formula & space group & system & theory & ground-state q_Bader(Al) [e] & Bader charge difference Δq of Al (defective minus pristine crystal) [e] \\
\hline
alpha-Al2O3 & R-3c & interstitial C, charge 0, atom: Al with 5 O at 1.84 to 2.08 Å and 1 C at 1.91 Å, 1.9 Å from the defect & r²SCAN & 2.47 & -0.04 \\